{"formula": "trigonal CdAg2C2O6", "sg": "P-3", "xc": "DD-r²SCANH", "calculated electronic band gap [eV]": 4.62}